Simulation summary

1. tetragonal Rh₂Te (space group I4/mmm): r2SCAN heat of formation -0.22 eV atom⁻¹